When a regular Zn-O bond near the interface of an amorphous Al2O3 film on ZnO(11-20) (0.1 Å into the ZnO from interface 1, total charge 0, reaction: Zn-O + H2 → Zn-H + H-O) is calculated with HSE06 + transition-state theory with a kT/h prefactor (remark: one path at one site in one model; not checked against measurements), the log10 of the zero-point-corrected reverse rate per second (at 125 °C) is 7.9 and the log10 of the zero-point-corrected reverse rate per second (at 400 °C) is 10.2.